Calculated properties

- Tm-Tc compound TmTc₂ (space group P6₃/mmc, No. 194): r2SCAN interband ε2 (0.5 eV) 93, interband ε2 (0.75 eV) 82, interband ε2 (1 eV) 66, interband ε2 (1.25 eV) 49, interband ε2 (1.5 eV) 43, interband ε2 (2 eV) 28
- InBO₂ (space group P4₁, No. 76): r2SCAN nearest neighbours (B–O) 1.35 Å, nearest neighbours (In–O) 2.30 Å
- Cr2FeAl (space group F-43m): r2SCAN volume 13 Å³ per atom
- calcium indium aluminum oxide (Ca₂InAlO₅) (space group Cmc2₁, No. 36): r²SCAN shifted to the HSE06 gap refractive index at 589 nm (along a) 1.90, refractive index at 589 nm (along b) 1.89, refractive index at 589 nm (along c) 1.86
- zirconium titanium nitride (Zr₃TiN₄) (space group Pm-3m, No. 221): HSE06 theoretical band gap 0.0 eV
- Eu-Pd-Ga compound EuPdGa₃ (space group Cmcm, No. 63): r2SCAN elastic constant (C11) 133 GPa, elastic constant (C12) 58.0 GPa, elastic constant (C13) 61.5 GPa, elastic constant (C22) 144 GPa, elastic constant (C23) 51.3 GPa, elastic constant (C33) 126 GPa
- RbBiP₂S₆ (space group P2₁, No. 4): r²SCAN shifted to the HSE06 gap with spin–orbit coupling refractive index at long wavelengths 2.54, electronic permittivity 6.43, refractive index at 589 nm 2.81, birefringence at long wavelengths 0.063, birefringence at 589 nm 0.073, onset of direct absorption at 1 per μm 2.55 eV
- Na2Cu(C5O5)2·6H2O (space group P-1): r²SCAN+rVV10 elastic constant (C11) 30.5 GPa, elastic constant (C12) 17.2 GPa, elastic constant (C13) 14.8 GPa, elastic constant (C22) 124 GPa, elastic constant (C23) 31.1 GPa, elastic constant (C33) 51.6 GPa
- Ac₂O₂Se (space group P-3m1, No. 164): r²SCAN shifted to the HSE06 gap onset of direct absorption at 1 per μm 3.86 eV, theoretical onset above band gap 0.54 eV, onset of direct absorption at 10 per μm 4.45 eV, direct absorption at 589 nm 0.00 per μm, efficiency of an ideal solar cell 0.5 μm thick by direct absorption 0.7 %
- Mn-Zn compound MnZn₂ (space group I4₁/amd, No. 141): r2SCAN bulk modulus 88 GPa
- Cs₅Au₄At (space group I4/m, No. 87): r2SCAN nearest neighbours (Cs–Au) 3.60 Å, nearest neighbours (Cs–At) 3.74 Å
- Ca3Ni4Ga4 (space group I-43m): r2SCAN mean Bader basin volume (Ca) 14.3 Å³, mean Bader basin volume (Ni) 16.4 Å³, mean Bader basin volume (Ga) 22.0 Å³
- Hf2Cu2Zn15 (space group R-3m): r2SCAN absorption of a small sphere in water (400 to 700 nm) 12 μm²/μm³, absorption of a small sphere in water (700 to 1350 nm) 5.3 μm²/μm³
- sodium thallium fluoride (Na₅TlF₆) (space group C2/m, No. 12): r²SCAN shifted to the HSE06 gap onset of direct absorption at 1 per μm 5.59 eV, theoretical onset above band gap 0.16 eV, onset of direct absorption at 10 per μm 5.93 eV, direct absorption at 589 nm 0.00 per μm, efficiency of an ideal solar cell 0.5 μm thick by direct absorption 0.0 %
- Zr-Rh-Zn compound Zr₄RhZn (space group I422, No. 97): r2SCAN mean Bader basin volume (Zr) 19.0 Å³, mean Bader basin volume (Rh) 23.4 Å³, mean Bader basin volume (Zn) 18.9 Å³
- rubidium cadmium manganese fluoride (Rb₃Cd₂MnF₉) (space group P-3m1, No. 164): r²SCAN+U mean electron mass 0.49 electron masses